DFT results

1. TaRu7 (P-6m2, no. 187): PBEsol mass density 13.34 g/cc, formation energy ΔEcp relative to the most competing phases 26 meV atom⁻¹, density of states at the Fermi level 1.02 per eV per atom
2. Zn5Te4S (Imm2): r²SCAN+rVV10 mass density 5.50 g/cc, formation energy ΔEcp relative to the most competing phases 30 meV atom⁻¹, cohesive energy of the solid 2.72 eV/atom
3. Pb2TeO5 (C2/c, no. 15): r2SCAN mass density 8.70 g/cc, formation energy ΔEcp relative to the most competing phases -29 meV atom⁻¹, cohesive energy of the solid 4.02 eV/atom; vs lab value: density = 8.806 g/cm³ (ottoite, calculated from X-ray cell)
4. Ti2Cu (I4/mmm, no. 139): r2SCAN mass density 5.80 g/cc, formation energy ΔEcp relative to the most competing phases -21 meV atom⁻¹, cohesive energy of the solid 4.54 eV/atom, density of states at the Fermi level 0.45 per eV per atom
5. SmPdIn (P-62m, no. 189): r2SCAN mass density 9.13 g/cc, formation energy ΔEcp relative to the most competing phases -41 meV atom⁻¹, density of states at the Fermi level 0.88 per eV per atom
6. Sc2NiSi3 (Amm2, no. 38): r2SCAN mass density 4.01 g/cc, cohesive energy of the solid 4.85 eV/atom, density of states at the Fermi level 0.782 per eV per atom
7. YRhIn2 (Cmcm, no. 63): r2SCAN mass density 8.08 g/cc, formation energy ΔEcp relative to the most competing phases -5 meV atom⁻¹, cohesive energy of the solid 4.32 eV/atom, density of states at the Fermi level 0.55 per eV per atom
8. Ta5Mo4Co (P4/mmm, no. 123): r2SCAN mass density 13.78 g/cc, formation energy ΔEcp relative to the most competing phases 19 meV atom⁻¹, cohesive energy of the solid 6.88 eV/atom, density of states at the Fermi level 0.66 per eV per atom
9. Mo5SiB2 (I4/mcm): r2SCAN mass density 8.74 g/cc, formation energy ΔEcp relative to the most competing phases 1 meV atom⁻¹, cohesive energy of the solid 6.06 eV/atom, density of states at the Fermi level 0.57 per eV per atom; vs lab value: density = 8.8 g/cm³ (T2, tetragonal D8)
10. BiTeSe3 (P21/m, no. 11): r²SCAN+rVV10 mass density 6.12 g/cc, formation energy ΔEcp relative to the most competing phases 127 meV atom⁻¹, cohesive energy of the solid 2.73 eV/atom, density of states at the Fermi level 0.30 per eV per atom
11. La2Ni3Ge5 (Ibam, no. 72): r2SCAN mass density 7.69 g/cc, formation energy ΔEcp relative to the most competing phases 10 meV atom⁻¹, cohesive energy of the solid 4.81 eV/atom, density of states at the Fermi level 0.35 per eV per atom
12. Sc5HfO2N4 (C2/m, no. 12): r2SCAN mass density 6.04 g/cc, cohesive energy of the solid 6.84 eV/atom, density of states at the Fermi level 0.215 per eV per atom